Sn<sub>4</sub>TeS<sub>3</sub> (Pm); r²SCAN and r²SCAN+rVV10; static dielectric constant: 32.7
monazite-type yttrium(III) phosphate, free holes; HSE06 with spin–orbit coupling (remark: The holes are so heavy that they may hop rather than move in bands, which the calculation assumes); highest power factor over relaxation time (300 K): 11 ×10¹⁰ W/(m K² s); highest power factor over relaxation time (600 K): 15 ×10¹⁰ W/(m K² s); highest power factor over relaxation time (900 K): 15 ×10¹⁰ W/(m K² s)
CaCu<sub>4</sub>As<sub>2</sub> (R-3m); HSE06 with spin–orbit coupling; undoped carriers of each sign (300 K): 1e+21 per cm³; undoped carriers of each sign (600 K): 1e+21 per cm³; undoped carriers of each sign (900 K): 1e+21 per cm³
Cu<sub>2</sub>ZnSnSe<sub>3</sub>S (P1); r²SCAN with spin–orbit coupling (remark: The undoped crystal's own electrons and holes change the coefficient by 10 μV/K or more up to 10¹⁸ per cm³ at 300 K, up to 10¹⁹ at 600 K and up to 10²⁰ at 900 K, and the second set's often at heavier doping and lower temperature too. Those values, of which some even have their sign reversed, hang on the gap, and on giving electrons and holes the same relaxation time. r2SCAN usually makes a gap too narrow. HSE06 gives these bands a gap of 0.86 eV); undoped Seebeck coefficient (best conducting, 300 K): -226 μV/K; undoped Seebeck coefficient (best conducting, 600 K): -116 μV/K; undoped Seebeck coefficient (best conducting, 900 K): -93 μV/K; undoped Seebeck coefficient (second, 300 K): -240 μV/K; undoped Seebeck coefficient (second, 600 K): -110 μV/K; undoped Seebeck coefficient (second, 900 K): -93 μV/K